First-principles data

Q: What does PBEsol give for γ-Ca2SiO4 (Pnma) (+2% biaxial strain in the (100) plane)?
A: The E(ε) − E(0) is 5.434 meV atom⁻¹ and the mean in-plane stress σ∥ (positive = tensile) is 3.312 GPa.

Task: estimate the LDA result for FeZnTe2 (P-4m2) (under biaxial strain of +3.6% in the (001) plane).
Answer: calculated VBM–CBM gap 0.00 eV

Q: What does PBEsol give for Ge2Sb2S5 (Cm) (uniaxial strain ∥ [001]: +1.6%)?
A: The volume per atom is 22.6 A^3/atom.

Task: estimate the r2SCAN result for H2HgSnO4 (Pmc2_1).
Answer: volume per atom 11.1 A^3/atom